Simulation summary

gas-phase ligand exchange between ReCl<sub>5</sub> and BH<sub>3</sub> to form ReHCl<sub>4</sub> and BH<sub>2</sub>Cl was studied in transition-state theory with Eckart tunneling on CCSD(T)//ωB97X-D3(BJ) (ωB97X-V for some structures) (remark: not checked against measurements; overstated, as the saddle lies below the reactants; strong spin-orbit coupling is left out; its basis overbinds saddles with such heavy atoms, so the barrier is probably too low), where its log₁₀ of the rate coefficient in cm³ molecule⁻¹ s⁻¹ at 100 °C in the high-pressure limit equals -11.8, its log₁₀ of the rate coefficient in cm³ molecule⁻¹ s⁻¹ at 200 °C in the high-pressure limit equals -11.8, its log₁₀ of the rate coefficient in cm³ molecule⁻¹ s⁻¹ at 300 °C in the high-pressure limit equals -11.8 and its log₁₀ of the rate coefficient in cm³ molecule⁻¹ s⁻¹ at 400 °C in the high-pressure limit equals -11.8. P<sub>i</sub> in MgAl<sub>2</sub>O<sub>4</sub> spinel [Fd-3m] was studied in r2SCAN (remark: the guest may have taken a host atom's site; this charge state isn't settled), where its nearest-neighbour distance d<sub>NN</sub> of P (neighbour: O), charge +5 equals 1.53 Å and its nearest-neighbour distance d<sub>NN</sub> of P (neighbour: Al), charge -3 equals 2.19 Å. Within r2SCAN with a full core hole, an O atom (neighbours Ga at 1.88 Å (which has 4 O), Zn at 1.98 Å (4 O), In at 2.11 Å (5 O)) in melt-quenched amorphous InGaZnO<sub>4</sub> (quench rate 270 K/ps) (sample 7, generated by quenching, no defect introduced, smeared by 1 eV, energy axis anchored to the peak position measured for ZnO) (remark: not checked against measurements; a learned potential made the glass) is found to have a cross section at the 1st of 4 maxima in the O K-edge NEXAFS spectrum of 0.87 Mb, an O K-edge XAS peak cross-section (peak 2 of 4) of 0.86 Mb, an O K-edge XAS peak height (absolute cross section, 3rd of 4 peaks) of 0.81 Mb and a cross section at the 4th of 4 maxima in the O K-edge XANES of 0.38 Mb. Within HSE06, S on O's site next to Zr on Si's site in alpha-quartz SiO2 [P3221] (net spin 0 μB at charge +2 and 1 μB at charge +1, in a metastable form at charge +1) (remark: it has rearranged away from the named sites; a lower electronic state was found; the carrier changes its orbital on the way; one vibration describes it poorly; such barriers missed their lab check, and real ones can be far lower) is found to have a ΔE<sub>b</sub> for e⁻ capture (Marcus), initial charge state +2 of 0.74 eV, a classical barrier to hole trapping by the defect in charge state +1, from configuration-coordinate curves of 0.61 eV and a Marcus barrier height for hole trapping at the defect with charge +1 of 0.21 eV.